Calculations on hexagonal W2V3C5 (space group P-6m2) with r2SCAN+rVV10 yield a formation energy of -0.2 eV per atom.
Calculations on hexagonal TiCoSi (space group P-62m) with AM05 yield a formation energy of -0.9 eV per atom.
With SevenNet-0 (machine-learned potential), we obtain for tetragonal HfSnO4 (space group I-4m2) a formation energy of -2.6 eV per atom.
With PBEsol, we obtain for monoclinic BaSr2CaSeS3 (space group Pm) a formation energy of -2.1 eV per atom.
With r²SCAN, we obtain for orthorhombic InGaGe2O7 (space group Imma) a formation energy of -1.8 eV per atom.
With r2SCAN+D3(BJ), we obtain for orthorhombic In6P3As2Sb (space group Pmm2) a formation energy of -0.3 eV per atom.
Calculations on monoclinic RbNaI2O6 (space group Pm) with PBEsol yield a formation energy of -1.0 eV per atom.
With WC, we obtain for tetragonal Ti3Ag (space group P4/mmm) (remark: doubtful: it includes the strain energy of another functional's geometry) a formation energy of 0.0 eV per atom.
Calculations on tetragonal MoRu2Si (space group P4/mmm) with rSCAN (remark: doubtful: it includes the strain energy of another functional's geometry) yield a formation energy of -0.4 eV per atom.
With r²SCAN, we obtain for rhombohedral Cd2Mg3S3Se2 (space group R3m) a formation energy of -1.3 eV per atom.
With PBEsol, we obtain for tetragonal Al5As2Sb3 (space group I-4m2) a formation energy of -0.2 eV per atom.
Calculations on trigonal ZrSn2Se4Te2 (space group P3m1) with r2SCAN+rVV10+SOC yield a formation energy of -0.7 eV per atom.
Calculations on orthorhombic ScMoN3 (space group Cmcm) with mBEEF (remark: doubtful: it includes the strain energy of another functional's geometry) yield a formation energy of -1.0 eV per atom.
With HSE06, we obtain for Ti6TaMoGe4 (space group C2/m) a formation energy of -0.5 eV per atom.
With HSE06, we obtain for SnO2 (space group C2/m) a formation energy of -1.6 eV per atom. In the lab, SnO2 (tetragonal, P42/mnm) shows a formation enthalpy of -577.63 kJ/mol (298 K).
With r2SCAN+SOC, we obtain for tetragonal In4PAs2Sb (space group I-42m) a formation energy of -0.3 eV per atom.
With r²SCAN, we obtain for monoclinic Pd3Ag2AuO6 (space group P2/m) a formation energy of -0.4 eV per atom.
With rMS-RPBEl, we obtain for rhombohedral MgTi2C (space group R3m) a formation energy of -0.5 eV per atom.
Calculations on trigonal NaTlAu2Te2 (space group P-3m1) with WC yield a formation energy of -0.3 eV per atom.
With PET-OMAD-S (machine-learned potential), we obtain for cubic LiTiPdAl (space group F-43m) a formation energy of -0.6 eV per atom.
Calculations on tetragonal Pt2NiGa (space group P4/mmm) with optB88-vdW yield a formation energy of -0.4 eV per atom.
Calculations on Cs4Sn4Br5Cl7 (space group Pm) with r²SCAN yield a formation energy of -1.6 eV per atom.
Calculations on rhombohedral Ga2TeSe (space group R3m) with r2SCAN+D3(BJ) yield a formation energy of -0.5 eV per atom.
Calculations on hexagonal ScPt2Ga (space group P63/mmc) with WC (remark: doubtful: it includes the strain energy of another functional's geometry) yield a formation energy of -1.0 eV per atom.